Simulation summary

Rb2NaIrF6 (Fm-3m) by PBEsol -> volume per atom 15.5 Å³ per atom
rhombohedral AlBN₂ (R3m), (0001) biaxial strain, ε = +2% by r2SCAN (remark: without LO-TO splitting) -> highest-frequency Γ mode without LO–TO splitting 1022 cm⁻¹
monoclinic Ca₅MgSSe₅ (Cm) by PBEsol -> computed E_g^dir 2.659 eV
YMo2Al4 (I4/mmm) by r2SCAN -> volume per atom 17.2 Å³ per atom
rhombohedral Ga₅N₃As₂ (R3m), (101̄0) biaxial strain, ε = +1% by r2SCAN -> minimum optical phonon frequency ω_min at the Γ point (imaginary modes negative) 51.17 cm⁻¹
orthorhombic InGa₂P₃ (Cmc2₁), (100) biaxial strain, ε = -2.4% by PBEsol -> strain energy E_s 12.96 meV per atom, average in-plane stress (tensile positive) -4.005 GPa
trigonal Ti₆N (P3̄1m), +1.5% biaxial strain parallel to (0001), zero out-of-plane strain by WC -> density of states within about 0.2 eV of the Fermi energy 0.937 states/eV per atom
trigonal ordered Si₀.₁₂₅Ge₀.₈₇₅ (P3m1) by AM05 (remark: doubtful: the gap is so narrow that the bands may be crossed or inverted) -> computed bandgap 0.07 eV
LuMo5 (P4/mmm) by r2SCAN -> compression modulus 186 GPa
cubic ScZrRuPt (F4̄3m) by LDA -> ΔH_f -0.85 eV atom⁻¹
WPt2 (I4/mmm) by r2SCAN -> minimum optical phonon frequency ω_min at the Γ point (imaginary modes negative) 62.32 cm⁻¹
rhombohedral In₃GaAlN₅ (R3m), (101̄0) biaxial strain, ε = +1.5% by GW (G₀W₀@HSE06) -> computed E_g^dir 1.072 eV
cubic TiRhCuAl (F4̄3m) by RPA@r2SCAN -> ΔH_f -0.62 eV atom⁻¹
Hf7ZrO4 (Cm) by r2SCAN -> volume per atom 15.3 Å³ per atom
tetragonal K₂AuH₅ (I4mm) by PBEsol+D3 -> m_e* 0.88 m0
orthorhombic Rb₄Au₄Se₂TeS (Imm2) by LDA -> ΔH_f -0.68 eV atom⁻¹
monoclinic BiAsTe₃ (P2₁/m) by PBEsol -> hole effective mass m_h* harmonically averaged over directions 0.468 m0, G_VRH 13.35 GPa, VRH Young's modulus 34.60 GPa, Poisson's ratio (Voigt–Reuss–Hill average) 0.296, polycrystalline longitudinal elastic wave velocity v_l 2.578 km/s
hexagonal bismuth selenide bromide (P6₃mc) by r2SCAN+D3(BJ) -> minimum optical phonon frequency ω_min at the Γ point (imaginary modes negative) 18.17 cm⁻¹
Zn2NI (P63/mmc), at 0.5 GPa by PBEsol -> density of states within about 0.2 eV of the Fermi energy 0.150 states/eV per atom
CuIn (C2/m) by PBEsol+D3(BJ) -> ΔH_f 0.06 eV atom⁻¹
trigonal Ga₄Al₂N₃P₃ (P3m1) by PET-OMAD-S (machine-learned potential) -> compression modulus 113 GPa
Co3TlAl2 (P4/mmm) by HSE06 (remark: without LO-TO splitting) -> highest-frequency Γ mode without LO–TO splitting 417 cm⁻¹
Mg2AgGaSe4 (I-42m), +3.38% shear strain between [100] and [001] by PBEsol (remark: without LO-TO splitting) -> highest-frequency Γ mode without LO–TO splitting 280 cm⁻¹
trigonal GaAl₂P₃ (P3m1), (0001) biaxial strain, ε = -1.2% by DD-RSH-CAM -> computed bandgap 2.20 eV
monoclinic TaAl (P2₁/m) by r2SCAN+rVV10+SOC -> density of states within about 0.2 eV of the Fermi energy 0.420 states/eV per atom, average v_F 4.476 10⁵ m/s
ScTiFe4 (F-43m) by PBEsol (remark: doubtful; without LO-TO splitting) -> highest-frequency Γ mode without LO–TO splitting 385 cm⁻¹
cubic Co₃CuN (Pm3̄m) by PBEsol -> stiffness matrix element C44 81.25 GPa, maximum local spin moment 1.245 Bohr magnetons, Poisson's ratio (Voigt–Reuss–Hill average) 0.303, polycrystalline longitudinal elastic wave velocity v_l 6.648 km/s, transverse sound velocity v_t of the polycrystalline aggregate 3.534 km/s, Debye temperature from elastic constants 546.4 K
orthorhombic AgCu₂PS₄ (Pmn2₁) by evGW@r2SCAN -> computed bandgap 2.21 eV
PtSi2 (Fm-3m) by r2SCAN -> density of states within about 0.4 eV of the Fermi energy 0.265 states/eV per atom
rhombohedral In₅NP₄ (R3m), uniaxially strained by -1.5% along [0001] by r2SCAN -> unit-cell edge length a 4.071 angstrom, lattice parameter c 49.02 angstrom, mass per unit volume 5.040 g cm⁻³, mean nearest-neighbor separation 2.432 angstrom, smallest first-neighbour distance of indium 2.160 angstrom, longest In–X distance (X = first-shell neighbor) 2.535 angstrom
triclinic AgCuCdGeSe₃S (P1) by r2SCAN -> S–neighbour distance averaged over the 4 closest atoms 2.405 angstrom
orthorhombic Sc₂TiO₅ (Cmcm) by HISS -> computed bandgap 5.74 eV